amorphous 2:1:3 indium-gallium-zinc oxide, Zn atom (neighbours O at 1.94, 1.96, 2.01 and 2.10 Å; nearest metal Zn at 2.90 Å; 2.44 Å from the defect) at interstitial H (charge +1; as a hydroxyl; nearest metals Zn at 2.4 Å, Zn at 2.4 Å, In at 2.5 Å, In at 2.6 Å and In at 2.7 Å) by LAK ΔSCF on r2SCAN geometries (remark: not checked against measurements; a learned potential made the glass; without the cell's charged background, about 0.2 eV higher per unit of positive charge) -> XPS chemical shift ΔE<sub>b</sub> of the Zn 2p level relative to its mean in the defect-free film 0.35 eV
amorphous InZnO_x (In/Zn = 1/5), Zn atom (neighbours O at 1.95, 1.96 and 2.03 Å; H at 1.68 Å; nearest metal Zn at 2.98 Å; 1.68 Å from the defect) at an O vacancy holding one H (charge +1; as H on metal; the missing O was bonded to 2 In and 2 Zn; nearest metals Zn at 1.9 Å, In at 2.2 Å, In at 2.4 Å, Zn at 2.7 Å and Zn at 3.6 Å) by HSE06 ΔSCF on r2SCAN geometries (remark: not checked against measurements; a learned potential made the glass; without the cell's charged background, about 0.2 eV higher per unit of positive charge) -> XPS chemical shift ΔE<sub>b</sub> of the Zn 2p level relative to its mean in the defect-free film 0.10 eV
amorphous InZnO_x (In/Zn = 1/2), Zn atom (with a share of the trapped electrons; neighbours O at 2.01, 2.03 and 2.06 Å; nearest metal Zn at 2.40 Å; 1.91 Å from the defect) at an O vacancy holding one H (charge -1; as H on metal; the missing O was bonded to 1 In and 3 Zn; nearest metals Zn at 1.9 Å, Zn at 2.1 Å, In at 2.3 Å, Zn at 2.4 Å and Zn at 2.8 Å) by LAK ΔSCF on r2SCAN geometries (remark: not checked against measurements; a learned potential made the glass; it may ionize in a larger cell; metals trap two of the electrons, and in HSE06 such forms are almost never as stable as charge +1; without the cell's charged background, about 0.2 eV higher per unit of positive charge) -> XPS chemical shift ΔE<sub>b</sub> of the Zn 2p level relative to its mean in the defect-free film -0.46 eV
amorphous GaZnO_x (Ga/Zn = 1/1), Zn atom (neighbours O at 1.91, 2.07, 2.21 and 2.24 Å; H at 1.68 Å; nearest metal Zn at 2.64 Å; 1.68 Å from the defect) at interstitial H (charge -1; as H on metal; nearest metals Zn at 1.7 Å, Zn at 1.7 Å, Ga at 2.6 Å, Ga at 3.0 Å and Zn at 3.4 Å) by HSE06 ΔSCF on r2SCAN geometries (remark: not checked against measurements; a learned potential made the glass; the structure isn't a minimum in HSE06; usually not the lowest form at this charge; without the cell's charged background, about 0.2 eV higher per unit of positive charge) -> XPS chemical shift ΔE<sub>b</sub> of the Zn 2p level relative to its mean in the defect-free film 0.14 eV